[HSE06+D3(BJ)] triclinic C4N5O3 in P-1, under 4.5 GPa pressure: average volume per atom = 10.1 Å³ per atom
[DFT (PBEsol)] tetragonal HfRhIn5 in P4/mmm, under 1 GPa pressure: average volume per atom = 20.9 Å³ per atom
[PET-MAD-S 1.6 (machine-learned potential)] tetragonal Ca2LaInSi in I4mm, -1% biaxial strain parallel to (001): average volume per atom = 28.4 Å³ per atom
[MACE-MPA-0 (machine-learned potential)] tetragonal Ni7GeAs2 in I4/mmm: average volume per atom = 12.8 Å³ per atom
[MACE-MPA-0 (machine-learned potential)] tetragonal CuCd2GaS4 in I-42m, uniaxial strain ε = -1% along [001]: average volume per atom = 22.6 Å³ per atom
[PET-OMat-S (machine-learned potential)] Eu2O2Se in P-3m1: average volume per atom = 19.3 Å³ per atom
[SevenNet-l3i5 (machine-learned potential)] tetragonal HfTiO4 in P-4m2: average volume per atom = 10.7 Å³ per atom
[HSE06 hybrid DFT] monoclinic PbZrSn2O7 in P2_1/m: average volume per atom = 14.3 Å³ per atom